First-principles data

| formula | system | method | remark | result |
|---|---|---|---|---|
| a-In–Ga–Zn–O with cation ratio In:Ga:Zn = 1:1:2 | Zn atom (bonded to 4 O; 3.79 Å from the defect) at an O vacancy (charge +2; the missing O was bonded to 1 In and 2 Ga; nearest metals Ga at 1.8 Å, In at 2.4 Å, Ga at 2.7 Å, Ga at 3.2 Å and In at 3.6 Å) | HSE06 on r2SCAN geometries | such values missed their lab check; a learned potential made the glass | ⁶⁷Zn quadrupolar coupling constant C_Q 40.4 MHz |
| diamond-cubic Ge | Al–As defect pair (AlGe–AsGe), ground-state configuration in each charge state | HSE06 hybrid DFT | - | relaxation volume ΔV_rel of the 0 charge state 2.6 Å3; strain derivative of the formation energy in charge state 0 under tensile biaxial strain in the (001) plane -15 meV/%; lowest slope of formation energy vs. tensile strain among defect orientations, uniaxial stress along [110], charge 0 -9 meV/%; strain derivative of the defect formation energy for uniaxial stress along [110] (tensile strain positive), charge state 0, maximum over defect orientations -6 meV/% |
| hydroxylated hexagonal La2O3(0001), with 10.0 OH per nm² | etch step HF(g) → F (on 1 La) + H (on 1 OH), with the surface's La-O parted (HF splitting its H-F bond, starting over La and O), 1.20 nm² cell | r2SCAN+rVV10 | not checked against measurements; the surface has many forms, and lower ones may exist; the surface is metastable, as it has a lower form | adsorption energy E_ads before reaction (negative = exothermic) -0.74 eV; product energy relative to the separated reactants -1.19 eV |
| vacuum-separated ZrO₂ (100) slab containing 6 cation planes and constructed from the nonpolar orthorhombic structure (space group Pbcn) | indexed with a = 5.0 Å, b = 5.6 Å, c = 5.2 Å, no adsorbates | r2SCAN+rVV10 | not checked against measurements; the Pbcn crystal isn't quite a minimum; it may have no barrier to the lower form; only metastable | mean QTAIM charge of the cations in cation plane 1 from the surface (top and bottom averaged) 2.58 e; mean QTAIM charge of the cations in cation plane 2 from the surface (top and bottom averaged) 2.66 e; mean QTAIM charge of the cations in cation plane 3 from the surface (top and bottom averaged) 2.68 e |
| the aqueous cleavage of the Al-N bond of AlCl2(H2O)-NH2 (a cluster model of AlN) by HF | 3 further explicit waters, etchant at 1 mol/L, a path on which the metal first binds the new group | r2SCAN-D4/SMD//B3LYP-D4 | this method missed its lab check; includes the metal's uptake of water; the metal may hold too few waters | G(reactant complex) − G(separated reactants) at 25 °C -21.9 kJ/mol; relative Gibbs energy of TS1 (Al-F formation, 25 °C, separated reactants taken as zero) 30.9 kJ/mol; ΔG of the intermediate vs. separated reactants (bond intact, new ligand other than H2O on the metal, 25 °C) -45.0 kJ/mol; ΔG_TS2 (Al-N breaking + H transfer, T = 25 °C, relative to the free reactants) 12.6 kJ/mol; Gibbs free energy of the product complex relative to the separated reactants at 25 °C -47.9 kJ/mol |
| an intermediate of the gas-phase ligand exchange RuF5 + Al(CH3)2Cl → RuClF4 + Al(CH3)2F | quartet, with both the old and the new bonds | PBE0-D3(BJ)//ωB97X-D3(BJ) | not checked against measurements | enthalpy minus the summed enthalpies of the isolated reactants, all at 298 K -211.9 kJ/mol |
| bare rutile TiO2(110) | top Ti atom (originally bonded to 5 O) carrying 3 dmae (the surface has 3 H on its O atoms; dmae = 2-dimethylaminoethoxide), 1.15 nm² cell | r2SCAN+rVV10 | a state may be metastable; crowded by its periodic images; sensitive to the slab's thickness | atomic charge of Ti from Bader analysis 2.31 e; summed ligand Bader charge -1.53 e; outward movement of the Ti atom 2.18 Å; shortest titanium–surface bond length 1.98 Å; N_b(Ti–surface), remaining 3 |
| a-In₂O₃ | O atom (neighbours In at 2.08 Å (which has 4 O), In at 2.11 Å (5 O), In at 2.17 Å (6 O)), non-defective cell, melt-quench realization 7 | r2SCAN ΔSCF | not checked against measurements; a learned potential made the glass | ΔBE(O 1s) relative to the O mean in the defect-free film -0.25 eV |